Calculated properties

RPBE on r2SCAN geometries predicts that Sc migration by the vacancy mechanism in RuTi (Pm-3m) (starting from Sc on Ru's site and a vacancy of Ru, whose lowest pair has Sc moved to Ti's site, rich limits set by the pure elements or spontaneous vacancies, ignoring other compounds) (remark: the same calculation in r2SCAN missed its lab check; a structure wasn't relaxed in its final electronic state; may not be converged with the cell's size; an upper bound; diffusion in real samples may be far faster) has a diffusion activation energy at the equilibrium vacancy concentration under Ru-rich conditions of 6.08 eV and a diffusion activation energy at the equilibrium vacancy concentration under Ti-rich conditions of 4.60 eV. PBEsol on r2SCAN geometries gives vacancy-mediated Rh diffusion in Ti2AlN (P63/mmc, #194) (on Al's site, paired with a vacancy of Al) (remark: the same calculation in r2SCAN missed its lab check; diffusion in real samples may be far faster) a diffusion activation energy at the equilibrium vacancy concentration, bulk Al reference of 4.06 eV. optB86b-vdW on r2SCAN geometries predicts that vacancy-mediated Sn diffusion in ZrSi2 (Cmcm, #63) (on Si's site, paired with a vacancy of Si, axes c < a < b, rich limits set by the pure elements or spontaneous vacancies, ignoring other compounds) (remark: the same calculation in r2SCAN missed its lab check; diffusion in real samples may be far faster) has a diffusion activation energy at the equilibrium vacancy concentration under Zr-rich conditions of 0.86 eV and a diffusion activation energy at the equilibrium vacancy concentration under Si-rich conditions of 1.87 eV. optB86b-vdW on r2SCAN geometries gives Cd migration by the vacancy mechanism in Ti2AlC (P63/mmc) (on Al's site, paired with a vacancy of Al) (remark: the same calculation in r2SCAN missed its lab check; diffusion in real samples may be far faster) a diffusion activation energy at the equilibrium vacancy concentration, bulk Al reference of 3.68 eV.